Simulation summary

Within DD-PBE0 on HSE06 geometries, iron incorporated on the lanthanum sublattice in hexagonal La2O3 [P-3m1, No. 164] (Q = +3, S = 2, ~C1) (remark: this charge is never the stable one; a lower, rearranged state exists) is found to have a net spin on all the Fe atoms of 2.54 electrons, a net spin on all the La atoms of 0.03 electrons and a net spin on all the O atoms of 1.43 electrons.
Within HSE06 hybrid DFT, a complex of iron incorporated on the gallium sublattice and zinc incorporated on the gallium sublattice in α-GaN (net charge -1, electron spin 5/2, roughly Cs local symmetry) is found to have a net spin on all the Fe atoms of 4.12 electrons, a net spin on all the Ga atoms of 0.10 electrons, a net spin on all the N atoms of 0.76 electrons and a net spin on all the Zn atoms of 0.01 electrons.